| Compound | System | Functional | Remark | pre-reaction adsorption energy (negative = favorable) [eV] | Overall reaction energy (isolated reactants to isolated products) [eV] | Reaction energy from separated reactants to adsorbed products [eV] | Energy required to desorb the volatile reaction product [eV] |
|---|---|---|---|---|---|---|---|
| TMS-functionalized amorphous SiO₂ with 2.1 O-TMS groups/nm² and 2.1 OH groups/nm² | etch step (*O)3Si(OH) + HCl(g) → (*O)3SiCl + H2O(g) (HCl replacing OH), surface Si with pre-reaction bonds to O of 1.60, 1.61, 1.62 and 1.65 Å, of which the 1.62 Å one breaks, lateral cell area 1.45 nm² | rev-vdW-DF2//r²SCAN+rVV10 | not checked against measurements; one patch of a glass that a learned potential made; one site of one small amorphous model | -0.28 | 0.36 | 0.46 | -0.11 |